{"formula": "gas-phase reaction TiH(OiPr)3 → Ti(OiPr)2 + iPrOH", "xc": "transition-state theory on ωB97M-V//PBE0-D3(BJ)", "remark": "not checked against measurements; the saddle lies below the separated products; unsure, as CCSD(T) disagrees; the program warned about an electronic state; the products need a change of spin", "log10(k∞/s⁻¹) at 200 °C": -12.5, "log10(k∞/s⁻¹) at 300 °C": -8.0, "log10(k∞/s⁻¹) at 400 °C": -4.8}
{"formula": "gas-phase reaction SbH2(OiPr) → SbH3 + Me2CO", "xc": "transition-state theory on CCSD(T)//PBE0-D3(BJ)", "remark": "not checked against measurements", "log10(k∞/s⁻¹) at 200 °C": -11.7, "log10(k∞/s⁻¹) at 300 °C": -7.3, "log10(k∞/s⁻¹) at 400 °C": -4.2}
{"formula": "the gas-phase reaction SnEt2 → SnHEt + C2H4", "xc": "transition-state theory on PBE0-D3(BJ)", "remark": "not checked against measurements; the saddle lies below the separated products", "log10(k∞/s⁻¹) at 200 °C": 3.7, "log10(k∞/s⁻¹) at 300 °C": 5.4, "log10(k∞/s⁻¹) at 400 °C": 6.6}
{"formula": "gas-phase reaction GeH3(OiPr) → GeH4 + Me2CO", "xc": "transition-state theory on ωB97M-V//PBE0-D3(BJ)", "remark": "not checked against measurements", "log10(k∞/s⁻¹) at 200 °C": -15.8, "log10(k∞/s⁻¹) at 300 °C": -10.8, "log10(k∞/s⁻¹) at 400 °C": -7.3}
{"formula": "gas-phase reaction PEt3 → PHEt2 + C2H4", "xc": "transition-state theory on PBE0-D3(BJ)", "remark": "not checked against measurements", "log10(k∞/s⁻¹) at 200 °C": -18.6, "log10(k∞/s⁻¹) at 300 °C": -12.9, "log10(k∞/s⁻¹) at 400 °C": -8.9}
{"formula": "the gas-phase reaction GeH3(NEtMe) → GeH4 + MeN=CHMe", "xc": "transition-state theory on ωB97M(2)//PBE0-D3(BJ)", "remark": "not checked against measurements", "log10(k∞/s⁻¹) at 200 °C": -21.6, "log10(k∞/s⁻¹) at 300 °C": -15.4, "log10(k∞/s⁻¹) at 400 °C": -11.1}
{"formula": "gas-phase reaction SiEtF3 → SiHF3 + C2H4", "xc": "transition-state theory on PBE0-D3(BJ)", "remark": "not checked against measurements", "log10(k∞/s⁻¹) at 200 °C": -26.2, "log10(k∞/s⁻¹) at 300 °C": -19.4, "log10(k∞/s⁻¹) at 400 °C": -14.6}
{"formula": "gas-phase reaction Sn(OEt)2 → Sn(OH)(OEt) + C2H4", "xc": "transition-state theory on CCSD(T)//PBE0-D3(BJ)", "remark": "not checked against measurements", "log10(k∞/s⁻¹) at 200 °C": -15.6, "log10(k∞/s⁻¹) at 300 °C": -10.5, "log10(k∞/s⁻¹) at 400 °C": -6.9}
{"formula": "gas-phase reaction BH2(OtBu) → BH + tBuOH", "xc": "transition-state theory on CCSD(T)//PBE0-D3(BJ)", "remark": "not checked against measurements; the saddle lies below the separated products", "log10(k∞/s⁻¹) at 200 °C": -35.5, "log10(k∞/s⁻¹) at 300 °C": -26.8, "log10(k∞/s⁻¹) at 400 °C": -20.7}
{"formula": "gas-phase reaction Mo(O)Et4 → Mo(O)HEt3 + C2H4", "xc": "transition-state theory on ωB97M(2)//ωB97M-V", "remark": "not checked against measurements", "log10(k∞/s⁻¹) at 200 °C": 2.1, "log10(k∞/s⁻¹) at 300 °C": 4.0, "log10(k∞/s⁻¹) at 400 °C": 5.3}
{"formula": "gas-phase reaction ZnMe(nPr) → ZnHMe + propene", "xc": "transition-state theory on CCSD(T)//PBE0-D3(BJ)", "remark": "not checked against measurements", "log10(k∞/s⁻¹) at 200 °C": -7.4, "log10(k∞/s⁻¹) at 300 °C": -3.8, "log10(k∞/s⁻¹) at 400 °C": -1.2}
{"formula": "gas-phase reaction ZnMe(O2CH) → ZnHMe + CO2", "xc": "transition-state theory on PBE0-D3(BJ)", "remark": "not checked against measurements", "log10(k∞/s⁻¹) at 200 °C": -1.4, "log10(k∞/s⁻¹) at 300 °C": 1.3, "log10(k∞/s⁻¹) at 400 °C": 3.1}